Within r2SCAN + a Boltzmann size-effect model, fluorite-type PtGa2 (monocrystalline with (001) top facet, current flow along [110], zero surface specularity) (remark: not checked against measurements; its bulk resistivity comes from a calculation that missed its lab check) is found to have a ρ(295 K) of a square wire, w = h = 5 nm of 27.6 micro-ohm cm, a ρ(295 K) of a square wire, w = h = 10 nm of 18.7 micro-ohm cm and a ρ(295 K) of a square wire, w = h = 20 nm of 14.4 micro-ohm cm.

Within ωB97M-V//ωB97X-D3(BJ), the gas-phase DEA process e⁻ + Ir(SiH3) → Ir + SiH3⁻ (remark: not checked against measurements) is found to have a thermochemical threshold E_th(0 K) of 1.59 eV.

Within rev-vdW-DF2, IrH(PF3)4* → IrH(PF3)3* + PF3* on Si-terminated IrSi(011) (b < a < c) (remark: this method puts whole depositions too far uphill) is found to have a ΔE_r (each adsorbed species calculated separately) of -1.87 eV.

Si-terminated C54 TiSi2(010) with a flat, clean surface (cut with its top layer 0.72 Å above the next (Ti) layer, primitive surface cell, with a the shortest axis and c the longest) was studied in LAK + Boltzmann transport (remark: the same calculation in r2SCAN missed its lab check on pure metals; the bare face reconstructs in a wider cell), where its 1 − p, with p the Fuchs specularity parameter (0 for specular reflection) equals 0.265, its resistivity size-effect coefficient per surface, Δρ × t, thick-film limit, average over current directions equals 5.14 μΩ cm nm, its one surface's contribution to (ρ − ρ_0)d in a thick film with current along [100] equals 1.76 μΩ cm nm, its one surface's contribution to (ρ − ρ_0)d in a thick film with current along [001] equals 8.59 μΩ cm nm, its fraction of drift momentum lost in electron scattering, 1 - p, before relaxation (0 if specular) equals 0.187 and its thickness-normalised excess resistivity Δρ·d for one surface of a thick film, 100% diffuse scattering equals 19.37 μΩ cm nm.

an isolated neutral Ne–Lu atom pair (state: lowest found, energy reference: free atoms) was studied in scalar-relativistic MP2 (remark: not checked against measurements), where its interatomic potential at 0.25 Å equals 6803.5 eV, its interatomic potential at 0.3 Å equals 4392.9 eV, its interatomic potential at 0.35 Å equals 2910.0 eV, its interatomic potential at 0.4 Å equals 1996.5 eV, its interatomic potential at 0.45 Å equals 1416.4 eV and its interatomic potential at 0.5 Å equals 1029.0 eV.

Within rev-vdW-DF2, CH3 adsorbed on Si-terminated hexagonal MoSi2(10-11) (remark: this method missed its lab check) is found to have an adsorption energy ΔE_ads (exothermic negative) of -2.48 eV and a formation energy ΔE_f with respect to gaseous CH4 and H2 of -0.02 eV.

An O atom (bonded to 1 In, 1 Ga and 1 Zn; 3.08 Å from the defect) at an O vacancy (charge 0; the missing O was bonded to 2 In, 1 Ga and 1 Zn; nearest metals In at 1.4 Å, Ga at 1.6 Å, In at 2.5 Å, Zn at 2.6 Å and Ga at 3.7 Å) in amorphous InGaZnO_x (In/Ga/Zn molar ratio 1/3/2) was studied in LAK on r2SCAN geometries (remark: such values missed their lab check; a learned potential made the glass), where its electric quadrupole coupling constant C_Q of the O-17 nucleus equals 4.09 MHz.

Within DFT (r2SCAN), an extra Na atom in amorphous Ti37Al27C36 (relaxed from the largest voids, mean over sites) (remark: this method missed its lab check; a learned potential made the glass; the glass settled further at some sites; other atoms move most in some hops; single hops understate the barrier to diffusion) is found to have an E_m of the easiest single hop of 1.06 eV and a solution energy at the saddle point of the lowest-barrier hop, relative to bulk Na of 2.90 eV.

B in place of one Ni atom 0.7 Å below the Si-terminated NiSi2(111) surface was studied in RPBE on rescaled rev-vdW-DF2 geometries (remark: the same calculation in rev-vdW-DF2 missed its lab check on pure metals), where its substitution energy ΔE_sub (B source: BH3 gas minus 3/2 H2, Ni sink: bulk ferromagnetic Ni) equals 1.88 eV and its segregation energy E_seg with respect to the same type of site at a depth of 3.8 Å (negative if this site is favoured) equals -0.39 eV.

an isolated neutral Nb–Bi atom pair (state: lowest found, energy reference: free atoms) was studied in scalar-relativistic Hartree-Fock (remark: not checked against measurements), where its interatomic potential at 0.4 Å equals 7812.1 eV, its interatomic potential at 0.45 Å equals 5468.3 eV, its interatomic potential at 0.5 Å equals 3930.6 eV, its interatomic potential at 0.6 Å equals 2184.8 eV, its interatomic potential at 0.7 Å equals 1285.7 eV and its interatomic potential at 0.8 Å equals 772.2 eV.

an adlayer of atomic Si on Si-terminated MnP-type RhSi(011) (axes b < a < c) (surface cell area 1.58 nm²) was studied in optB88-vdW//rev-vdW-DF2 (remark: not checked against measurements), where its E_f per adsorbate at 0.6 nm⁻² (average, referenced to SiH4(g) and H2(g)) equals -0.47 eV, its E_f per adsorbate at 2.5 nm⁻² (average, referenced to SiH4(g) and H2(g)) equals -0.41 eV, its E_f per adsorbate at 7.6 nm⁻² (average, referenced to SiH4(g) and H2(g)) equals -0.25 eV, its E_f per adsorbate at 10.1 nm⁻² (average, referenced to SiH4(g) and H2(g)) equals -0.25 eV, its E_f per adsorbate at 12.6 nm⁻² (average, referenced to SiH4(g) and H2(g)) equals -0.24 eV and its E_f per adsorbate at 15.2 nm⁻² (average, referenced to SiH4(g) and H2(g)) equals -0.19 eV.

an isolated neutral Se–Ru atom pair (state: lowest found, energy reference: free atoms) was studied in scalar-relativistic MP2 (remark: not checked against measurements; far from CCSD(T), as second order isn't enough), where its interatomic potential at 1.5 Å equals 11.17 eV and its interatomic potential at 1.6 Å equals 4.786 eV.